Crystal, System, Theory, Mean Bader charge of Ca [e], Mean Bader charge of Hf [e], Mean Bader charge of Zr [e], Mean Bader charge of O [e]
"antipolar orthorhombic (Pbca) Hf0.5Zr0.5O2 doped with 6.25 cat.% Ca, charge-compensated by oxygen vacancies on 3.12% of the O sites", "in-plane lattice fixed to the polar phase's (111) plane at 0% biaxial strain, most stable orientation of this phase, one Hf15Zr15Ca2O62 special quasirandom structure", r2SCAN+rVV10, 1.59, 2.72, 2.68, -1.36